α-cristobalite SiO₂(101) slab with single (Q3) silanols at a coverage of 4.9 nm⁻², surface O atom (bonded to H and Si, and to Hf of the adsorbate; donating an H bond to O; 0.1 Å below the adsorbate-free surface's top heavy atom) beside the adsorbed product of the step O-HfI3* + H2O → O-HfI2(OH)* + HI (earlier: HfI4 binds at O-H and loses I as HI), at a coverage of 0.61/nm² by r²SCAN+rVV10 (remark: the product may have lower forms) → bond length O-H 0.98 Å, bond length O-Si 1.68 Å, bond length O-Hf (to the adsorbate) 2.31 Å, hydrogen-bond length from H to its acceptor (donated to O) 2.12 Å